C16 Al2Cu, Pd atom occupying a Cu lattice site, 1/8 substitution
functional: PBEsol
lattice constant a: 6.017 Å
lattice constant c: 4.859 Å
mean distance from the doped site to its 10 nearest neighbours: 2.569 Å
change in volume per atom: 1.252 %

Zr2VCoH6 (Amm2, #38), Mo atom occupying a Zr lattice site (site 2 of 2), 1/6 substitution
functional: PBE
lattice constant a: 4.470 Å
lattice constant b: 3.538 Å
lattice constant c: 10.34 Å
mean distance from the doped site to its 9 nearest neighbours: 2.122 Å
change in volume per atom: -2.514 %

ordered Ga0.5Al0.5P (Cm, #8), +0.8% biaxial epitaxial strain on (001), i.e. {311} referred to the cubic parent cell
functional: PBEsol
lattice constant a: 12.89 Å
lattice constant b: 3.891 Å
lattice constant c: 6.644 Å

ScTiN2 (Pmmn, #59)
functional: PBE
lattice constant a: 3.081 Å
lattice constant b: 4.382 Å
lattice constant c: 6.198 Å
density: 4.797 g/cm³
mean distance to the nearest neighbour: 2.150 Å
shortest distance between two atoms: 2.128 Å

In2Al2SbAs3 (R3m)
functional: PBEsol
lattice constant a: 4.250 Å
lattice constant c: 41.62 Å

BeZnSe2 (I-42d, #122)
functional: PBE
lattice constant a: 5.479 Å
lattice constant c: 10.79 Å
density: 4.766 g/cm³
mean distance to the nearest neighbour: 2.311 Å
shortest distance between two atoms: 2.257 Å

ordered In0.75Ga0.25Se (P3m1, #156)
functional: PBE+D3(BJ)
lattice constant a: 3.960 Å
lattice constant c: 16.70 Å

Nb2CN (P-6m2, #187), B atom occupying a C lattice site, 1/12 substitution
functional: r2SCAN
lattice constant a: 3.010 Å
lattice constant c: 5.727 Å
mean distance from the doped site to its 6 nearest neighbours: 2.263 Å
change in volume per atom: 0.483 %

Hf4CN3 (C2/m, #12), Zr atom occupying a Hf lattice site (next to 1 C and 5 N), Zr doping level: 6.25%
functional: r2SCAN
lattice constant a: 10.67 Å
lattice constant b: 3.215 Å
lattice constant c: 5.574 Å
mean distance from the doped site to its 6 nearest neighbours: 2.307 Å
change in volume per atom: 0.322 %

GeSi11 (P3m1, #156), As atom occupying a Ge lattice site, 1/4 substitution
functional: PBEsol
lattice constant a: 3.850 Å
lattice constant c: 18.98 Å
mean distance from the doped site to its 4 nearest neighbours: 2.425 Å
change in volume per atom: -0.127 %

ordered GaAs0.8Sb0.2 (Cm, #8)
functional: PBE
lattice constant a: 13.73 Å
lattice constant b: 4.148 Å
lattice constant c: 10.14 Å
density: 5.090 g/cm³
mean distance to the nearest neighbour: 2.513 Å
β of the conventional cell: 119.6 °

TiMoC (P3m1)
functional: PBEsol
lattice constant a: 2.988 Å
lattice constant c: 4.777 Å

K2PtH4 (I4/mmm, #139)
functional: PBEsol
lattice constant a: 5.669 Å
lattice constant c: 7.658 Å
density: 3.743 g/cm³
mean distance to the nearest neighbour: 1.977 Å
shortest distance between two atoms: 1.650 Å

Ti3MoRuCo (P4mm), Ta substituting for Ti (next to 4 Mo and 4 Ru), under +0.5% of biaxial strain in the (001) plane, 16.7% Ta
functional: PBE
lattice constant a: 3.093 Å
lattice constant c: 9.246 Å
mean distance from the doped site to its 8 nearest neighbours: 2.724 Å
change in volume per atom: 0.553 %

Zn2SSe (P3m1), Br substituting for S, under +1% of biaxial strain in the (0001) plane, 1 in 9
functional: PBE
lattice constant a: 3.985 Å
lattice constant c: 6.501 Å
mean distance from the doped site to its 4 nearest neighbours: 2.715 Å
change in volume per atom: 0.901 %

beta-Si3N4, Ge atom occupying a Si lattice site, 1/12 substitution
functional: r2SCAN
lattice constant a: 7.638 Å
lattice constant c: 2.919 Å
mean distance from the doped site to its 4 nearest neighbours: 1.821 Å
change in volume per atom: 1.452 %

ordered Mg0.5Zn0.5O (Pmc2_1, #26)
functional: PBEsol
lattice constant a: 3.270 Å
lattice constant b: 5.609 Å
lattice constant c: 5.158 Å
density: 4.271 g/cm³
mean distance to the nearest neighbour: 1.967 Å
shortest distance between two atoms: 1.963 Å

CoNi2Si6 (Immm, #71), Cu atom occupying a Si lattice site (next to 2 Co and 2 Ni), 1/24 substitution
functional: PBEsol
lattice constant a: 3.768 Å
lattice constant b: 5.367 Å
lattice constant c: 11.34 Å
mean distance from the doped site to its 4 nearest neighbours: 2.446 Å
change in volume per atom: 0.127 %

PdSi (P213), Ga substituting for Si, 1 in 16
functional: r2SCAN
lattice constant a: 4.843 Å
mean distance from the doped site to its 13 nearest neighbours: 2.800 Å
change in volume per atom: -0.056 %

ordered Hf0.5Zr0.5STe, sheet
functional: PBEsol
lattice constant a: 3.625 Å
lattice constant b: 6.520 Å
mean distance to the nearest neighbour: 2.648 Å
height between the outermost atoms: 3.868 Å
mean distance from Te to its 3 nearest neighbours: 2.880 Å

BaAg2TiSe4 (I222, #23)
functional: PBEsol
lattice constant a: 6.614 Å
lattice constant b: 7.489 Å
lattice constant c: 8.386 Å
density: 5.731 g/cm³
mean distance to the nearest neighbour: 2.554 Å
shortest distance between two atoms: 2.400 Å

Na2H6SeSO10 (P1)
functional: r2SCAN
lattice constant a: 5.538 Å
lattice constant b: 5.584 Å
lattice constant c: 8.050 Å

Ta3Mo2CrN6 (P3m1, #156), O atom occupying a N lattice site (site 6 of 6), O doping level: 16.7%
functional: PBEsol
lattice constant a: 2.836 Å
lattice constant c: 17.18 Å
mean distance from the doped site to its 6 nearest neighbours: 2.277 Å
change in volume per atom: 0.498 %

GaAl2P2As (Imm2, #44)
functional: PBEsol
lattice constant a: 3.916 Å
lattice constant b: 11.73 Å
lattice constant c: 5.526 Å